formula	case	method	remark	result
GaP (F-43m) with Zn on 6.25% of the Ga sites (1.5×10²¹ cm⁻³)	periodic array of neutral dopants, at the undoped r2SCAN lattice, no spin-orbit coupling	TASK on r2SCAN geometries	not checked against measurements	shift of the valence band edge on doping (aligned at the host's cores) 0.153 eV; spectral weight kept by the valence band edge 97 %; share of the valence band edge on Zn 3.6 %; shift of the conduction band edge on doping (aligned at the host's cores) 0.119 eV; spectral weight kept by the conduction band edge 98 %; share of the conduction band edge on Zn 1.9 %
heavily silicon-doped InAlP2 (P-4m2) with 12.5% aluminum-site substitution (1.4×10²¹ cm⁻³)	ordered alloy, periodic array of neutral dopants, at the undoped r2SCAN lattice, no spin-orbit coupling	TASK on r2SCAN geometries	not checked against measurements	shift of the valence band edge on doping (aligned at the host's cores) -0.054 eV; spectral weight kept by the valence band edge 99 %; share of the valence band edge on Si 0.6 %; shift of the conduction band edge on doping (aligned at the host's cores) -0.150 eV; spectral weight kept by the conduction band edge 95 %; share of the conduction band edge on Si 6.3 %